[r2SCAN+rVV10 on r2SCAN geometries] bromine-terminated silicon (100) in the 2×1 reconstruction (one Br at each end of every dimer), one impact of a neutral 50 eV Ar atom, incident along the normal, aimed at a point 0.1 Å from the highest atom, which is Br, on a line that passes 0.10 Å from Br 2.1 Å above the top and 0.70 Å from Si at the top, slab at 0 K (remark: not checked against measurements; one trajectory, not a mean): lasting energy change (of the relaxed slab and whatever left it, at rest, over the untouched slab and the free projectile) = 6.47 eV